Within LDA, Sn3In5Cu3Sb (Amm2) (using the Au3In5Sn3Sb cell parameters) is found to have a density of states within about 0.4 eV of the Fermi level of 0.430 states/eV per atom. Within r2SCAN, Te2SO9 (Cmmm) (P = 4 GPa) is found to have a density of states within about 0.4 eV of the Fermi level of 0.150 states/eV per atom. Within PBEsol, TlSbS3 (Pnma) is found to have a density of states within about 0.4 eV of the Fermi level of 0.315 states/eV per atom. Within GFN1-xTB (tight binding), Ge3Si3C (Cm) (-1% [001] uniaxial strain) is found to have a density of states within about 0.4 eV of the Fermi level of 0.092 states/eV per atom. Within PBE, FeNiO2 (P3m1) (remark: doubtful) is found to have a density of states within about 0.4 eV of the Fermi level of 0.960 states/eV per atom and a spin polarisation near the Fermi level of -55.80 %. Within rev-vdW-DF2, ScB2N3 (P6_3/mmc) (using the AlB2N3 cell parameters) is found to have a density of states within about 0.4 eV of the Fermi level of 0.610 states/eV per atom. ZrTiSiGe (Pm) (+1.6% uniaxial strain along [010], other dimensions held) was studied in PBE, where its density of states within about 0.4 eV of the Fermi level equals 0.413 states/eV per atom. Ga7N3As3Sb (R3m) was studied in LDA, where its density of states within about 0.4 eV of the Fermi level equals 0.159 states/eV per atom. Within r2SCAN, FeCo3Pd2 (P3m1) is found to have a density of states within about 0.4 eV of the Fermi level of 0.796 states/eV per atom, a spin polarisation near the Fermi level of -56.95 % and a largest spin moment on one atom of 3.074 μB. AuAgTi6 (P4/mmm) (P4/mmm configuration, 33% heteroatomic pairs) was studied in r2SCAN, where its density of states within about 0.4 eV of the Fermi level equals 1.395 states/eV per atom and its energy relative to the Fm-3m order equals 16.33 meV/atom. TeMoO6 (P2_1/m) was studied in PBE (remark: doubtful), where its density of states within about 0.4 eV of the Fermi level equals 0.208 states/eV per atom. Within PBE, HfZr2N3 (P21/m) (+1% uniaxial strain along [100]) is found to have a density of states within about 0.4 eV of the Fermi level of 0.313 states/eV per atom, an energy relative to the unstrained cell of 1.279 meV/atom and a uniaxial stress, positive in tension of 3.486 GPa. Al2In4N3P3 (Cm) (+6.75% [010]/[100] shear strain) was studied in PBE, where its density of states within about 0.4 eV of the Fermi level equals 0.106 states/eV per atom, its energy relative to the unstrained cell equals 9.046 meV/atom and its shear stress equals 2.329 GPa. Sn2Sr3Te7 (I4/mmm) (P = 2 GPa) was studied in PBEsol (remark: doubtful), where its density of states within about 0.4 eV of the Fermi level equals 0.361 states/eV per atom. CoWSi (Pnma) was studied in PBEsol (remark: doubtful: the average over energy may be far from the value at the Fermi level itself, and can even change the other way), where its density of states within about 0.4 eV of the Fermi level equals 0.692 states/eV per atom. Within LDA, Al4B2N3As3 (P3m1) is found to have a density of states within about 0.4 eV of the Fermi level of 0.184 states/eV per atom. platinum disulfide (Pa-3) was studied in r2SCAN, where its density of states within about 0.4 eV of the Fermi level equals 0.612 states/eV per atom. Within PBEsol, Bi2NiFe (Cmmm) (+2.4% [100] uniaxial strain) is found to have a density of states within about 0.4 eV of the Fermi level of 0.867 states/eV per atom, a spin polarisation near the Fermi level of -32.60 %, a largest spin moment on one atom of 2.397 μB, an energy relative to the unstrained cell of 3.040 meV/atom and a uniaxial stress, positive in tension of 2.057 GPa. Within PBEsol, WNb2Hf3N6 (Cmmm) is found to have a density of states within about 0.4 eV of the Fermi level of 0.439 states/eV per atom. Within SCAN, TiZrGe2 (Pmma) ((001)-plane biaxial strain: -1%) is found to have a density of states within about 0.4 eV of the Fermi level of 0.439 states/eV per atom. Within BLYP, Co6MgSi4Ge2 (P3m1) ((0001)-plane biaxial strain: -2%) is found to have a density of states within about 0.4 eV of the Fermi level of 0.501 states/eV per atom. NiTiSi4 (P2/c) (P = 2.5 GPa) was studied in PBEsol, where its density of states within about 0.4 eV of the Fermi level equals 0.345 states/eV per atom. Mo2WNbS8 (Pmm2) (+3% [100]/[001] shear strain) was studied in LDA, where its density of states within about 0.4 eV of the Fermi level equals 0.294 states/eV per atom. Within PBE, Nb3TaO8 (P2/m) is found to have a density of states within about 0.4 eV of the Fermi level of 0.437 states/eV per atom.